DFT results

We ran SCAN on Ruddlesden-Popper HfO₄Sr₂ and found that its computed smallest direct gap is 4.360 eV.